{"formula": "Ti4Nb2HgSb", "sg": "Pmmm", "xc": "r²SCAN", "formation enthalpy [eV per atom]": -0.21}
{"formula": "NbS2Cl2", "sg": "C2/m", "xc": "HSE06+D3", "net magnetization [Bohr magnetons per atom]": 0.00}
{"formula": "Rb2HfF6", "sg": "Fm-3m", "xc": "r²SCAN", "net magnetization [Bohr magnetons per atom]": 0.00}
{"formula": "rhombohedral PrRbO₂", "sg": "R3̄m", "xc": "r²SCAN", "remark": "4f moments left out", "net magnetization [Bohr magnetons per atom]": 0.00}
{"formula": "monoclinic cesium tin iodide", "sg": "C2/m", "xc": "r2SCAN+rVV10", "mass per unit volume [g/cm³]": 4.55, "signed distance to the hull of all other phases (positive above) [meV/atom]": 43, "energy of cohesion [eV per atom]": 2.75}
{"formula": "rhombohedral Ba₃Tl₄O₅", "sg": "R3̄m", "xc": "r2SCAN+rVV10", "net magnetization [Bohr magnetons per atom]": 0.00}
{"formula": "Na5LaP8O24", "sg": "P422", "xc": "r²SCAN", "net magnetization [Bohr magnetons per atom]": 0.00}
{"formula": "tetragonal InBaO₂Cl", "sg": "P4mm", "xc": "HSE", "computed band gap E_g [eV]": 2.15}
{"formula": "monoclinic AgGdCaS₃", "sg": "C2/m", "xc": "r2SCAN+rVV10", "maximum magnetic moment on an individual atom [μ_B]": 6.96, "min(E_non-FM) − E_FM [meV per magnetic atom]": -3}
{"formula": "monoclinic thallium zinc phosphate", "sg": "P2₁", "xc": "DD-r2SCANH with spin-orbit coupling", "computed band gap E_g [eV]": 6.21}
{"formula": "Li4PbO4", "sg": "Cmcm", "xc": "HSE", "formation enthalpy [eV per atom]": -1.62}
{"formula": "monoclinic IrHf", "sg": "P2₁/m", "xc": "r²SCAN", "net magnetization [Bohr magnetons per atom]": 0.00}
{"formula": "LiGeI3", "sg": "P3m1", "xc": "r2SCAN+D4", "mass per unit volume [g/cm³]": 4.45}
{"formula": "trigonal Al₂TlAsO₆", "sg": "P312", "xc": "r2SCAN+rVV10", "net magnetization [Bohr magnetons per atom]": 0.00}
{"formula": "Hg3AsSe4I", "sg": "P63mc", "xc": "HSE", "computed smallest direct band-gap energy E_g,dir [eV]": 2.09}
{"formula": "monoclinic CuAs₂Cl", "sg": "C2/m", "xc": "r²SCAN", "mass per unit volume [g/cm³]": 4.56, "signed distance to the hull of all other phases (positive above) [meV/atom]": 6, "energy of cohesion [eV per atom]": 3.06}
{"formula": "MgGaSe2Br", "sg": "P3m1", "xc": "G0W0 with the Wannier-Mott model (from r2SCAN)", "lowest G₀W₀-BSE excitation energy at Q = 0 [eV]": 2.58}
{"formula": "tetragonal BeBaO₂", "sg": "I4̄2d", "xc": "HSE", "atomic volume [A^3/atom]": 12.5}
{"formula": "CrSI", "sg": "P42/mmc", "xc": "GGA-PBE", "atomic volume [A^3/atom]": 24.8}
{"formula": "tetragonal NbO₅As", "sg": "P4/n", "xc": "r²SCAN", "net magnetization [Bohr magnetons per atom]": 0.00}
{"formula": "rhombohedral MnHgCl₄", "sg": "R3̄m", "xc": "r2SCAN+rVV10", "atomic volume [A^3/atom]": 24.0}
{"formula": "monoclinic LuSmO₃", "sg": "P2₁/m", "xc": "GGA-PBE", "mass per unit volume [g/cm³]": 8.84, "signed distance to the hull of all other phases (positive above) [meV/atom]": 74}
{"formula": "TlBO2", "sg": "P21", "xc": "r2SCAN+rVV10", "G-modulus [GPa]": 12, "E-modulus [GPa]": 30}
{"formula": "tetragonal CdNa₂I₄", "sg": "I4̄2m", "xc": "HSEsol", "computed smallest direct band-gap energy E_g,dir [eV]": 4.19, "mass per unit volume [g/cm³]": 3.41, "signed distance to the hull of all other phases (positive above) [meV/atom]": 51}